First-principles data

[RPBE] SrCd (Pm-3m), In-for-Cd substitution (InCd), doped with 25% indium: density of states within about 0.4 eV of the Fermi level = 0.636 states/eV per atom
[HSE06 hybrid DFT] HfSnS4 (P-3m1): calculated widest gap near the Fermi level = 1.735 eV, calculated gap between filled and empty levels = 1.735 eV